DFT results

formula & symmetry & system & theory & remark & result \\
\hline
hexagonal germanium dioxide & - & vacancy-assisted diffusion of substitutional S on O sites, path: the lowest for long-range travel along one line, charge +2 & GGA-PBEsol & a rival form or path lies close; depends on the cell's size; not checked against measurements & migration volume (positive if pressure raises the barrier) -10.2 Å^3; biaxial strain sensitivity of the activation energy for migration, (001) plane, tension positive -12 meV/%; (∂Em/∂ε)_min over orientations, uniaxial stress along [100], tension positive -90 meV/%; largest (most positive) strain coefficient of the migration energy among orientations, under uniaxial tension along [100] 61 meV/% \\
body-centered cubic tantalum & - & vacancy-assisted diffusion of substitutional vanadium on Ta sites, path: the lowest for long-range travel & RPBE & a rival form or path lies close; the same calculation in PBEsol missed its lab check & migration volume (positive if pressure raises the barrier) 1.9 Å^3; minimum ∂Em/∂ε_biax over orientations, (110) plane, tensile strain positive -28 meV/%; biaxial strain sensitivity of the activation energy for migration, (110) plane, tension positive, signed maximum over orientations -16 meV/%; strain derivative of the migration barrier for uniaxial stress along [100] (tensile strain positive) -5 meV/% \\
wurtzite beryllium oxide & P63mc & vacancy-assisted diffusion of substitutional Ni on Be sites, path: the lowest for long-range travel within one plane, charge -2 & HSE & a rival form or path lies close; not checked against measurements & migration volume (positive if pressure raises the barrier) 1.5 Å^3 \\